Simulation summary

When BaIn₂S₂Se₂ (space group Cccm, #66) is calculated with HSE03, the computed widest gap in the density of states around E_F is 2.822 eV and the computed E_gap (HOMO-LUMO) is 2.822 eV.
We ran SCAN+rVV10 on Mg4N2HF (space group Imma) and found that its E_form is -1.3 eV atom⁻¹.
When a slab model of the (001) surface of Ra₂AuO₃ (about 13 Å thick (on the ordered crystal's own axes), with Ba for the outermost Ra) is calculated with PBEsol, the work function is 1.8 eV.
When Hf₂TiNi₄Si₄ (space group Immm, #71) is calculated with HSE12, the near-Fermi-level density of states (DOS, window half-width ≈ 0.4 eV) is 0.211 states/eV per atom.
When a Zr-on-Sr substitution in strontium tungsten oxide (space group C2/c, #15) (1 in 4) is calculated with TASK, the total spin moment per cell is 0.000 μ_B and the maximum site-projected spin moment is 0.767 μ_B.
When the (110) surface of Ni3AsS (space group Pmc21) (9.5 Å film) is calculated with PBEsol, the E_surf is 1.1 J m⁻².
When a (11-20) slab of CuO₂Br (space group R-3m, #166) (4.7 Å film) is calculated with HISS (remark: doubtful), the ionisation energy is 6.8 eV.
We ran HSE06 on the (101) surface of Ta4GaB (space group P4/mcc) (9.6 Å film) (remark: doubtful: it includes the strain energy of another functional's geometry) and found that its E_surf is 3.2 J m⁻².
When the (110) surface of VMnRuCo (space group F-43m) (6.2 Å film) is calculated with r2SCAN+rVV10 (remark: doubtful), the near-Fermi-level density of states (DOS, window half-width ≈ 0.2 eV) is 0.813 states/eV per atom, the near-E_F spin polarization is -28.79 % and the maximum site-projected spin moment is 3.995 μ_B.
We ran PBEsol on a (110) slab of Sr₄Mg₅La (space group P4/mmm, #123) (11.5 Å film) and found that its work function is 2.9 eV.
When Y₆SiTe₃S₂ (space group C2/m, #12) is calculated with PBEsol, the near-Fermi-level density of states (DOS, window half-width ≈ 0.4 eV) is 0.370 states/eV per atom.
We ran HSE06 on CoAgSb₂ (space group P-3m1, #164) and found that its average volume per atom is 20 Å3/atom.